First-principles data

crystal  symmetry  method  magnetic moment per atom [μB/atom]
Li3TlSe  I4/mmm  PBE  0.00